Computed values

[transition-state theory on rev-vdW-DF2//r2SCAN+rVV10 (no better than guessing on published processes)] (2×1)-reconstructed Si(100) with each dimer atom capped by a single Cl compared with amorphous SiO2 bearing 4.1 OH/nm², initial uptake of SiH4 with no inhibitor, precursor at 10 Pa (remark: this method missed its lab check on sticking probabilities; first steps on ideal surfaces, not a film's selectivity; one patch of a glass that a learned potential made; the limits are for a further step that takes 1 s or no time; the slab has a lower form; this approach missed its lab check on selectivity): lower limit of log10 of the uptake rate on Cl-terminated Si over that on SiO2 (400 °C) = -9.7, lower limit of log10 of the uptake rate on Cl-terminated Si over that on SiO2 (500 °C) = -10.2, lower limit of log10 of the uptake rate on Cl-terminated Si over that on SiO2 (600 °C) = -10.5, upper limit of log10 of the uptake rate on Cl-terminated Si over that on SiO2 (400 °C) = -1.8, upper limit of log10 of the uptake rate on Cl-terminated Si over that on SiO2 (500 °C) = -1.4, upper limit of log10 of the uptake rate on Cl-terminated Si over that on SiO2 (600 °C) = -1.1